Calculated properties

| formula | case | functional | remark | result |
|---|---|---|---|---|
| hydrogen substituting for oxygen (H_O) in a-InGaZnO4 at a low density of 5.53 g/cm³ | q = 0, H–Ga = 1.58 Å, nearest O at 2.44 Å from H | r²SCAN | a learned potential made the glass | Bader charge of the hydrogen atom -0.43 e |
| O vacancy filled by one H in amorphous In-Ga-Zn oxide, In:Ga:Zn atomic ratio 1:1:4 | 0 charge state, H–Zn and H–In bond lengths 1.73 and 1.94 Å, shortest H···O distance 2.70 Å | r²SCAN | a learned potential made the glass | Bader charge of the hydrogen atom -0.47 e |
| O vacancy holding one H in amorphous Ga-Zn oxide (Ga:Zn = 1:1) | 0 charge state, H–Zn and H–Ga bond lengths 1.58 and 1.79 Å, shortest H···O distance 2.34 Å | r²SCAN | a learned potential made the glass | Bader charge of the hydrogen atom -0.44 e |
| hydrogen interstitial (H_i) in a-In-Ga-Zn-O with In:Ga:Zn = 1:2:1 | 0 charge state, H–Zn and H–Ga bond lengths 1.78 and 2.19 Å, shortest H···O distance 2.11 Å | r²SCAN | a learned potential made the glass | Bader charge of the hydrogen atom -0.12 e |
| excess hydrogen atom in a-Ni50Zr50 | in one cell, at the highest saddle of the easiest endless path, with nearby atoms Ni 1.57, Zr 2.03, Zr 2.10 Å away | r²SCAN | a learned potential made the glass | QTAIM charge on H -0.56 e; approximate partial atomic volume of hydrogen 2.5 Å^3; maximum host-atom displacement (Ni atom) 0.20 Å |
| an O vacancy holding one H in amorphous In-Ga-Zn oxide (In:Ga:Zn = 3:2:1) | charge 0, with H bonded to Ga at 1.76 Å, In at 1.84 Å, and 2.30 Å from the nearest O | r²SCAN | a learned potential made the glass | Bader charge of the hydrogen atom -0.46 e |
| interstitial H in amorphous In-Zn oxide (In:Zn = 1:3) | charge 0, with H bonded to Zn at 1.76 Å, Zn at 1.80 Å, and 2.29 Å from the nearest O | r²SCAN | a learned potential made the glass | Bader charge of the hydrogen atom -0.21 e |
| O vacancy holding one H in amorphous In-Ga oxide (In:Ga = 1:5) | q = 0, H–Ga = 1.61 Å, nearest O at 2.61 Å from H | r²SCAN | a learned potential made the glass | Bader charge of the hydrogen atom -0.45 e |